Calculated properties

formula	symmetry	case	method	average Mössbauer isomer shift (IS) referenced to InSb [mm/s]
In2Ba2Sb3	C2/m, no. 12	recoil-free γ-ray resonance absorption by antimony-121	r²SCAN+rVV10	-0.04